When Mg2GeSiO6 [Cc, no. 9] is calculated with TPSS, the reciprocal of the direction-averaged inverse hole effective mass is 3.777 m0.